First-principles data

Q: What does r²SCAN+rVV10 with HSE06 band edges give for a NbO(100) contact on monoclinic Ga₂O₃(100) (remark: this method failed a lab check: a barrier's change between two metals on one substrate)?
A: The Schottky barrier height for electrons is -0.29 eV and the Schottky barrier height for holes is 4.45 eV.

Task: estimate the r²SCAN+rVV10 with HSE06 band edges result for a Hf₂Ge(101) contact on Ca₂Ga₂O₅(110) (remark: this method failed a lab check: a barrier's change between two metals on one substrate).
Answer: Schottky barrier height for electrons 0.29 eV and Schottky barrier height for holes 3.72 eV

Q: What does HSE06 give for oxygen on an interstitial interface site of an Y₃Si₅(0001) film on Si(111) (2D concentration of 1.3×10¹⁴ atoms per cm²) (remark: another sort of site lies lower; an idealized interface; the same calculation in r2SCAN failed its lab check)?
A: The electron SBH is 0.32 eV and the Schottky barrier height to p-type material, φBp is 0.83 eV.

Q: What does r²SCAN with HSE06 band edges give for CuAl on ZnO(10-10) (remark: this method failed its lab check)?
A: The Schottky barrier height for electrons is -0.39 eV and the Schottky barrier height for holes is 2.89 eV.